Calculated properties

[r2SCAN meta-GGA] Ru5Si3 in Cm: mean Ru Bader volume = 15.2 Å³, mean Si Bader volume = 9.7 Å³
[r2SCAN+rVV10] P15H in P-1: mean P Bader volume = 21.3 Å³, mean H Bader volume = 9.4 Å³
[r2SCAN meta-GGA] Ti3NbPd12 in P4/mmm: mean Ti Bader volume = 9.7 Å³, mean Nb Bader volume = 12.8 Å³, mean Pd Bader volume = 16.4 Å³
[r2SCAN meta-GGA] Y2Ir4InSn3 in P-4m2: mean Y Bader volume = 16.5 Å³, mean Ir Bader volume = 25.4 Å³, mean In Bader volume = 17.8 Å³, mean Sn Bader volume = 18.9 Å³
[r2SCAN+U+rVV10] C2H7MnO8P in P21/c: mean Mn Bader volume = 10.1 Å³, mean H Bader volume = 2.2 Å³, mean C Bader volume = 6.3 Å³, mean P Bader volume = 3.5 Å³, mean O Bader volume = 15.4 Å³
[r2SCAN+rVV10] AuSeBr in Pnma: mean Au Bader volume = 21.5 Å³, mean Se Bader volume = 24.5 Å³, mean Br Bader volume = 31.6 Å³
[r2SCAN meta-GGA] Sr12Ca3Mg in P4/mmm: mean Sr Bader volume = 42.3 Å³, mean Ca Bader volume = 79.5 Å³, mean Mg Bader volume = 75.1 Å³
[r2SCAN+rVV10] NH4CuWSe4 in P1: mean N Bader volume = 15.6 Å³, mean H Bader volume = 3.3 Å³, mean Cu Bader volume = 14.1 Å³, mean W Bader volume = 16.4 Å³, mean Se Bader volume = 32.8 Å³
[r2SCAN meta-GGA] CsLiSO4 in Pnma: mean Cs Bader volume = 36.0 Å³, mean Li Bader volume = 3.0 Å³, mean S Bader volume = 3.4 Å³, mean O Bader volume = 17.2 Å³
[r2SCAN meta-GGA] Ba2Ca6Rh in Fm-3m: mean Ba Bader volume = 44.6 Å³, mean Ca Bader volume = 38.5 Å³, mean Rh Bader volume = 68.2 Å³
[r2SCAN meta-GGA] KScTe2O8 in C2/c: mean K Bader volume = 16.9 Å³, mean Sc Bader volume = 8.8 Å³, mean Te Bader volume = 8.7 Å³, mean O Bader volume = 13.1 Å³
[r2SCAN+rVV10] RbAgTiTe3 in P21/m: mean Rb Bader volume = 28.3 Å³, mean Ag Bader volume = 20.9 Å³, mean Ti Bader volume = 11.3 Å³, mean Te Bader volume = 40.2 Å³